Computed values

| formula | case | method | remark | result |
|---|---|---|---|---|
| bare Ru(0001) | MoO2Cl2 adsorbed on a full inhibitor layer of butanal (bound by butanal → C4H7O* + ½ H2; 3.8 per nm²), less one molecule per cell,, 1.57 nm² cell, gas at 10 Pa | transition-state theory on rev-vdW-DF2//r²SCAN+rVV10 | not checked against measurements; with estimated vibrations | log10 θ<sub>mol</sub>,eq (fractional, non-reactive) at 400 °C 0.0 |
| methylated a-SiO<sub>2</sub> (SiOCH model) with 2.8 Si-CH<sub>3</sub> and 1.4 OH per nm² | bis(ethylcyclopentadienyl)ruthenium adsorbed on a full inhibitor layer of octylphosphonic acid (bound by OctPO3H2 + OH* → PC8H18O3* + H2O; 0.7 per nm²), 10 Pa gas pressure, 1.45 nm² cell | transition-state theory on optB88-vdW//r²SCAN+rVV10 | not checked against measurements; one patch of a glass that a learned potential made; the slab may have a lower form; with estimated vibrations | log10 θ<sub>mol</sub>,eq (fractional, non-reactive) at 250 °C -3.7 |
| amorphous Al<sub>2</sub>O<sub>3</sub> with 7.2 OH per 100 Å² of surface | GaCl3 adsorbed on a full inhibitor layer of (dimethylamino)trimethylsilane (bound by SiMe3(NMe2) + H* → SiC3H9* + C2H7N; 2.7 per nm²), 10 Pa gas pressure, 1.11 nm² cell | transition-state theory on HSE06-D3(BJ)//r²SCAN+rVV10 | not checked against measurements; one patch of a glass that a learned potential made; the slab has a lower form; with estimated vibrations | log10 θ<sub>mol</sub>,eq (fractional, non-reactive) at 250 °C -0.5 |
| bare TiN(100) slab | bis(cyclopentadienyl)ruthenium adsorbed on a full inhibitor layer of trimethoxy(propyl)silane (bound by Si(nPr)(OMe)3 → SiC5H13O2* + CH3O*; 1.7 per nm²), 10 Pa gas pressure, 1.78 nm² cell | transition-state theory on r²SCAN+rVV10 | not checked against measurements; with estimated vibrations | log10 θ<sub>mol</sub>,eq (fractional, non-reactive) at 250 °C -8.5 |
| clean Mo(110) | Mo(C6H6)2 adsorbed on a full inhibitor layer of bis(dimethylamino)dimethylsilane (bound by SiMe2(NMe2)2 → SiC6H17N2* + ½ H2; 2.0 per nm²), 10 Pa gas pressure, 1.54 nm² cell | transition-state theory on rev-vdW-DF2//r²SCAN+rVV10 | not checked against measurements; a structure isn't fully relaxed; with estimated vibrations | log10 θ<sub>mol</sub>,eq (fractional, non-reactive) at 250 °C -7.8 |
| amorphous HfO<sub>2</sub> with 6.7 OH per 100 Å² of surface | ethanethiol adsorbed, 10 Pa gas pressure, 1.19 nm² cell | transition-state theory on optB88-vdW//r²SCAN+rVV10 | not checked against measurements; one patch of a glass that a learned potential made | log10 θ<sub>mol</sub>,eq (fractional, non-reactive) at 250 °C -4.0 |
| amorphous TiO<sub>2</sub> with 4.1 OH per 100 Å² of surface | H2O adsorbed on a full inhibitor layer of acetic acid (bound by AcOH + OH* → C2H3O2* + H2O; 4.1 per nm²), 10 Pa gas pressure, 1.46 nm² cell | transition-state theory on r²SCAN+rVV10 | this method missed its lab check on layers' densities and losses; includes a rearrangement of the surface; one patch of a glass that a learned potential made | log10 θ<sub>mol</sub>,eq (fractional, non-reactive) at 250 °C -6.2 |
| non-crystalline Si<sub>3</sub>N<sub>4</sub> with 4.3 surface NH<sub>2</sub> and 4.3 surface NH per square nanometer | tricarbonyl(trimethylenemethane)ruthenium adsorbed on a full inhibitor layer of benzotriazole (bound by benzotriazole + NH2* → C6H4N3* + NH3; 3.4 per nm²), 10 Pa gas pressure, 1.16 nm² cell | transition-state theory on HSE06-D3(BJ)//r²SCAN+rVV10 | not checked against measurements; one patch of a glass that a learned potential made; the slab has a lower form; with estimated vibrations | log10 θ<sub>mol</sub>,eq (fractional, non-reactive) at 250 °C -8.4 |
| bare (001) face of TiSi<sub>2</sub> in the C54 structure (Strukturbericht notation) | MoO2Cl2 adsorbed on a full inhibitor layer of aniline (bound by aniline → C6H6N* + H*; 4.5 per nm²), less one molecule per cell,, 10 Pa gas pressure, 1.57 nm² cell | transition-state theory on r²SCAN+rVV10 | not checked against measurements; the slab has a lower form; with estimated vibrations | log10 θ<sub>mol</sub>,eq (fractional, non-reactive) at 400 °C -7.5 |
| clean W(110) | MoCl5 adsorbed on a full inhibitor layer of methanesulfonic acid (bound by MeSO3H → CH3SO3* + ½ H2; 6.1 per nm²), less one molecule per cell,, 10 Pa gas pressure, 1.48 nm² cell | transition-state theory on r²SCAN+rVV10 | not checked against measurements; with estimated vibrations | log10 θ<sub>mol</sub>,eq (fractional, non-reactive) at 400 °C 0.0 |
| bare Cu(111) | tricarbonyl(trimethylenemethane)ruthenium adsorbed on a full inhibitor layer of CF3COOH (bound by CF3COOH → C2O2F3* + ½ H2; 6.1 per nm²), 1.48 nm² cell, gas at 10 Pa | transition-state theory on r²SCAN+rVV10 | not checked against measurements; with estimated vibrations | log10 θ<sub>mol</sub>,eq (fractional, non-reactive) at 250 °C -11.2 |
| amorphous MoO<sub>3</sub>, OH coverage 4.1 nm⁻² (native MoOx model) | MoCl5 adsorbed on a full inhibitor layer of 3-hexyne (bound by hexyne + H* → C6H11*; 2.7 per nm²), less one molecule per cell,, 10 Pa gas pressure, 1.46 nm² cell | transition-state theory on HSE06-D3(BJ)//r²SCAN+rVV10 | not checked against measurements; one patch of a glass that a learned potential made; with estimated vibrations | log10 θ<sub>mol</sub>,eq (fractional, non-reactive) at 400 °C -11.2 |
| Cu<sub>2</sub>O(100) with 5.6×10¹⁴ cm⁻² bridging OH (copper native oxide model) | H2 adsorbed on a full inhibitor layer of bis(dimethylamino)dimethylsilane (bound by SiMe2(NMe2)2 + H* → SiC4H12N* + C2H7N; 1.4 per nm²), 10 Pa gas pressure, 1.43 nm² cell | transition-state theory on optB88-vdW//r²SCAN+rVV10 | r2SCAN+rVV10 missed its lab check on layers' densities and losses | log10 θ<sub>mol</sub>,eq (fractional, non-reactive) at 250 °C -8.5 |